When one NO molecule in amorphous SiO2 with one OH group per six Si atoms (Si36O75H6 model) (at one cell's bottleneck, in a ring of 6 Si and 6 O atoms, centred 1.96 Å from the nearest atom of the undisturbed glass, closest contact N to O 2.40 Å) is calculated with rev-vdW-DF2 on r2SCAN+rVV10 geometries (remark: not checked against measurements; the glass is a bond-switching model; the search can miss sites where the gas takes an electron or reacts), the percolation barrier for permeation through the glass, measured from the free gas is 1.09 eV and the migration energy Em (deepest site to the peak of the lowest-barrier path across the glass) is 1.40 eV. We ran DD-PBE0 on HSE06 geometries on W on In's site next to Zn on Ga's site in InGaZnO4 (space group P2/m) (Ga and Zn ordered in rows, charge 0, spin 1, on the In site with 6 O at a mean 2.19 Å, about Cs symmetry, nucleus: In with 6 O at 2.14 to 2.21 Å, 3.32 Å from the atom with the most spin, mean of 2 alike) (remark: sensitive to the k-mesh; the isotropic part lacks core polarization) and found that its isotropic part of the ¹¹⁵In hyperfine interaction is 271 MHz and its ¹¹⁵In dipolar hyperfine coupling T (A∥ = A_iso + 2T) is 3.00 MHz. We ran HSE06 on interstitial oxygen near the interfaces of SiO2 on the polar basal faces of 4H-SiC (0.6 Å into the amorphous SiO2 from interface 2, the C face, (000-1), of 4H-SiC against SiO2, bonded to 2 Si at charge 0, bonded to 2 Si at charge -2) (remark: one site in one model; a metastable level; includes a wider rearrangement of the stack; its rebonding leaves an atom further out short of a bond; the defect moves or rebonds away from this site; this method missed its lab check; includes rebonding) and found that its E_opt(-1 → 0) above EV of 4H-SiC is 0.41 eV, its E_rel (q: -1 → 0, after the vertical transition) is 2.66 eV and its configuration coordinate displacement ΔQ for the 0/-1 transition is 7.1 amu^½ Å. When a C atom (in C5H8O2; bonded to H and 2 C) of reacted acetylacetone (enol) (turned into C6H11O2 (with CH3 from the slab, on Si)) on amorphous SiO2 bearing 2.1 trimethylsiloxy (OSiMe3) groups and 2.1 OH per nm² (coverage 0.69 per nm²) is calculated with r2SCAN on r2SCAN+rVV10 geometries (remark: one small patch, and a learned potential made the glass; the surface is metastable, as it has a lower form; other products may be lower), the ground-state Bader charge of C is -0.08 e, the q_Bader(C) with the core hole (hole charge included) is -1.23 e and the extra electrons in the adsorbate's Bader volumes with the core hole relative to the ground state (overestimate of charge transfer) is 0.19. When a substitutional Co impurity at the Al site in alpha-Al2O3 (net spin 2 μB at charge 0 and 3 μB at charge -1, in a metastable form at charge 0) is calculated with r2SCAN (remark: a lower electronic state was found; such values missed their lab check), the structural relaxation energy of the q = 0 state from the atomic positions of the q = -1 state is 1.17 eV, the electron–phonon coupling strength (Huang–Rhys factor) in charge state 0, from the geometry of charge state -1 is 17, the effective mode energy in charge state 0, one-dimensional 0/-1 configuration coordinate is 57 meV, the structural relaxation energy of the q = -1 state from the atomic positions of the q = 0 state is 1.27 eV, the electron–phonon coupling strength (Huang–Rhys factor) in charge state -1, from the geometry of charge state 0 is 19 and the effective mode energy in charge state -1, one-dimensional 0/-1 configuration coordinate is 56 meV. When gaseous Co(CH3NC(CH3)NCH2)(Me-amd) (Me-amd: N,N'-dimethylacetamidinate) is calculated with ωB97M-V//ωB97X-D3(BJ) (remark: spin-contaminated), the spin multiplicity M of the ground electronic state is 3. When the aqueous cleavage of the Si-N bond of Si(NH2)3-NH2 (a cluster model of silicon nitride) by F⁻ (4 further explicit waters, etchant at 1 mol/L, associative path) is calculated with DLPNO-CCSD(T)/CBS//B3LYP-D4 plus ωB97M-V/SMD solvation (remark: this method missed its lab check), the reactant-complex free energy at 25 °C, referenced to the free reactants is 24.8 kJ mol⁻¹, the Gibbs energy of activation Δ‡G for TS1 measured from the isolated reactants (formation of the Si-F bond, 25 °C) is 58.1 kJ mol⁻¹, the G_rel of the 1st intermediate (adduct, T = 25 °C, referenced to separated reactants) is 44.1 kJ mol⁻¹, the free energy of the hydrogen-transfer transition state TS2 with respect to the isolated reactants at 25 °C is 49.8 kJ mol⁻¹, the free energy of intermediate 2 (an adduct) with respect to the isolated reactants at 25 °C is 30.6 kJ mol⁻¹ and the Gibbs free energy of the third intermediate (adduct) relative to the separated reactants at 25 °C is 31.3 kJ mol⁻¹. When (V_N + H) near the interface of Al0.25Ga0.75N(0001) with overlying Al2O3 (1.5 Å into the Al0.25Ga0.75N from interface 1, the Ga face, (0001), of Al0.25Ga0.75N against Al2O3) is calculated with r2SCAN (remark: one site in one model; includes a wider rearrangement of the stack; its depth differs with its charge; not checked against measurements), the Eb(H) at constant q = -1 (vs. free H atom, Eb > 0 means bound) is 2.29 eV and the Eb(H) at constant q = -2 (vs. free H atom, Eb > 0 means bound) is 2.82 eV. When the cleavage of adsorbed RuCl4 to adsorbed RuCl3 plus adsorbed Cl on Ru/Si-terminated CsCl-type RuSi(110) precovered to 7.2 CH3 per nm² (0.97 nm² cell) is calculated with harmonic transition-state theory on r2SCAN+rVV10//rev-vdW-DF2 (remark: the same calculation in rev-vdW-DF2 missed its lab check on clean surfaces' barriers; the saddle has no imaginary mode on a rigid slab; the surface itself rearranges; the layer rearranges into a higher form than its reference, and a lower one may exist; may be too fast, as any rise to the separated fragments isn't counted; may be bound too weakly, as this method favours another spin), the common logarithm of the reaction probability per surface collision from the gas phase at 300 °C, layer blocking not included is 0.0. We ran r2SCAN+rVV10 on the reaction N-H* + N-Si(NH2)3* → (N)2Si(NH2)2* + NH3 (condensation; following N-H* + SiCl4 → N-SiCl3* + HCl and then N-SiCl3* + NH3 → N-SiCl2(NH2)* + HCl and then N-SiCl2(NH2)* + NH3 → N-SiCl(NH2)2* + HCl and then N-SiCl(NH2)2* + NH3 → N-Si(NH2)3* + HCl; the grafted Si is bonded to one NH of the surface) on β-Si3N4(0001) with 6.0 NH2 and 6.0 NH per nm² (1.50 nm² cell) and found that its ΔZPE of the activation barrier is 0.00 eV and its ΔZPE of the reaction to the separated products is -0.07 eV. We ran ωB97M-V/SMD//B3LYP-D4 on the first transition state in the aqueous cleavage of the Si-P bond of SiH2(OH)-PH2 (a cluster model of phosphorus-doped silicon) by F⁻ with NH4⁺ (3 further explicit waters, etchant at 1 mol/L, its parts already together, associative path; at this point: Si-F forms) and found that its WBI of the Si–P bond to the leaving group is 0.93, its intrinsic atomic orbital (IAO) charge on the Si center is 1.02 e, its intrinsic atomic orbital (IAO) charge of the departing phosphorus is -0.19 e and its Si-F Wiberg bond order (forming bond) is 0.18. We ran HISS on Ca on Hf's site next to a vacancy of O in monoclinic HfO2 (space group P21/c) (on the O site with 3 Hf neighbours at a mean 2.08 Å, net spin 0 μB at charge +2 and 1 μB at charge +1, in a metastable form at charge +1) (remark: one charge is never the lowest (negative U); from an extrapolated curve; such barriers missed their lab check, and real ones can be far lower) and found that its classical activation energy for electron capture at charge +2, from the CC diagram is 0.14 eV. We ran HSE06 on a substitutional Pd impurity at the Ga site in zinc blende GaAs (net spin 2 μB at charge -1 and 1 μB at charge -2) (remark: the spin is unsure) and found that its transition level ε(2-/1-) measured from the VBM is 1.09 eV and its transition level ε(2-/1-) measured down from the CBM is 0.26 eV. We ran ωB97M-V//ωB97X-D3(BJ) on the gas-phase abstraction reaction of RhF6 with SiCl3 to give RhF5 and SiCl3F (remark: this method missed its lab check on transition metals' reaction enthalpies) and found that its reaction enthalpy ΔHr (298 K) is -499.5 kJ mol⁻¹, its free enthalpy of reaction ΔrG at 100 °C and 1 bar is -505.9 kJ mol⁻¹, its free enthalpy of reaction ΔrG at 200 °C and 1 bar is -507.5 kJ mol⁻¹, its free enthalpy of reaction ΔrG at 300 °C and 1 bar is -509.0 kJ mol⁻¹ and its free enthalpy of reaction ΔrG at 400 °C and 1 bar is -510.5 kJ mol⁻¹. When an O atom (bonded to 4 In; 3.58 Å from the defect) at an O vacancy holding one H (charge -1; as H on metal; the missing O was bonded to 4 In; nearest metals In at 1.8 Å, In at 2.1 Å, In at 2.5 Å, In at 2.5 Å and Ga at 3.4 Å) in amorphous In-Ga-Zn oxide (In:Ga:Zn = 4:1:1) is calculated with LAK on r2SCAN geometries (remark: such values missed their lab check; a learned potential made the glass; it may ionize in a larger cell; metals trap two of the electrons, and in HSE06 such forms are almost never as stable as charge +1), the NQCC C_Q for ¹⁷O is 1.94 MHz. We ran r2SCAN ΔSCF on HSE06 geometries on a Si atom (bonded to 3 O at 1.54 to 1.57 Å; 2.4 Å from the defect's centre; 2.3 Å into the amorphous SiO2 from the interface at the Ga face (0001) of GaN) at an O vacancy (charge +2; 0.7 Å into the amorphous SiO2 from the interface at the Ga face (0001) of GaN) in a stack of SiO2/GaN stack with interfaces on the polar GaN faces (remark: atoms' shifts narrowly missed their lab check; one small model of the interface; a final state kept from drawing electrons into an empty level; the frozen core made Si's shifts 12% too large in test molecules) and found that its EB − ⟨EB⟩ for Si 2p (average taken inside the amorphous SiO2 without the defect) is 1.73 eV. We ran ωB97X-D3(BJ) on gaseous Ru(dmpd)(NH2) (dmpd: 2,4-dimethylpentadienyl) and found that its μ is 1.37 D. We ran HSE06 on interstitial Pd in cristobalite-like GeSe2 (space group I-42d) (remark: a lower state may be missing; this method missed its lab check on levels) and found that its no-phonon line energy for electron trapping by the defect in charge state +1 is 1.32 eV, its relaxation energy E_rel (electron capture, initial charge +1) is 0.24 eV, its mean phonon energy ħω for electron capture at q = +1 is 16 meV, its classical NMP barrier (e⁻ capture, initial charge state +1) is 1.21 eV, its Eem (radiative e⁻ capture, initial charge +1) is 1.08 eV and its spectral width of the emission at T = 300 K (e⁻ capture, initial q = +1) is 0.27 eV. When the recoil ejection of Cu from the surface of clean Cu(111) surface after addition of 6.1 F/nm² (kick along the outward normal to the Cu atom, which has 9 Cu-Cu and 1 Cu-F bonds to the surface and lies 1.44 Å below the highest atom, 0.66 nm² cell at 0 K) is calculated with r2SCAN (remark: this method missed its lab check on differences between elements' cohesive energies), the ΔE for removal of neutral Cu to infinity (all atoms frozen) is 4.51 eV. We ran B2GP-PLYP-D3(BJ)//ωB97X-D3(BJ) on the gas-phase dissociative ionization e⁻ + HfBr(NMe2)2 → HfBr(NMe2) + NMe2⁺ (rearranged) + 2 e⁻ (remark: not checked against measurements; the spin-orbit correction may lower a closed shell slightly too much) and found that its thermochemical reaction threshold ΔE(0 K) is 9.69 eV. We ran r2SCAN+rVV10 on the (001) surface of β (C2/m) Ga2O3 (with water at a chemical potential of -1.0 eV from a free molecule's energy at 0 K, lowest termination found) (remark: not checked against measurements) and found that its Γ_H2O is 5.4 H2O per nm². When the gas-phase ligand exchange Ir(acac)(cod) + Al(CH3)3 → Ir(CH3)(cod) + Al(acac)(CH3)2 (acac: acetylacetonate, cod: 1,5-cyclooctadiene) is calculated with transition-state theory with Eckart tunneling on ωB97M-V//ωB97X-D3(BJ) (remark: not checked against measurements; a lower saddle may exist; overstated, as the saddle lies below the reactants; the pair may be trapped as a complex), the log10(k∞/cm³ molecule⁻¹ s⁻¹) at 100 °C is -9.6, the log10(k∞/cm³ molecule⁻¹ s⁻¹) at 200 °C is -10.4, the log10(k∞/cm³ molecule⁻¹ s⁻¹) at 300 °C is -11.3 and the log10(k∞/cm³ molecule⁻¹ s⁻¹) at 400 °C is -11.9. We ran RPBE on a pair made of a substitutional C impurity at the S site and a substitutional F impurity at the S site in 2H-MoS2 (2H polytype, at the measured lattice, charge -1, Cs symmetry, local vibrational mode: the 3rd highest of 4) and found that its harmonic wavenumber ν̃ is 610 cm^-1. When gaseous GeH2(PH3) (name: dihydrido(phosphine)germanium) is calculated with binary-encounter-Bethe (BEB) theory on G0W0 levels//ωB97X-D3(BJ) (remark: not checked against measurements), the k_ion (Maxwellian electrons, kBT = 2 eV) is 7.8e-16 m³/s, the k_ion (Maxwellian electrons, kBT = 3 eV) is 4.7e-15 m³/s, the k_ion (Maxwellian electrons, kBT = 5 eV) is 2.3e-14 m³/s and the k_ion (Maxwellian electrons, kBT = 10 eV) is 9.6e-14 m³/s.